Calculated properties

An O atom (bonded to 2 In and 2 Ga; to 1 In and 2 Ga without the defect; 3.30 Å from the defect) at an O vacancy (charge 0; the missing O was bonded to 2 In and 1 Ga; nearest metals In at 1.8 Å, In at 2.3 Å, Ga at 3.0 Å, Ga at 3.1 Å and Ga at 3.3 Å) in non-crystalline In-Ga oxide of metal composition In:Ga = 1:1 was studied in DFT (r2SCAN) (remark: not checked against measurements; a learned potential made the glass; with the core hole its sign may differ), where its O 1s BE shift (initial state only) vs. mean O BE of the defect-free film equals -0.03 eV and its O 1s binding energy shift in the initial-state approximation, relative to the same atom without the defect equals 0.20 eV.